First-principles data

Crystal	Space group	Theory	PDOS(EF) of calcium 3d orbitals per eV per atom of Ca	PDOS(EF) of iron 3d orbitals per eV per atom of Fe	PDOS(EF) of aluminum 3p orbitals per eV per atom of Al
Al₈Fe₄Ca	#139	DFT (r2SCAN)	0.29	0.87	0.20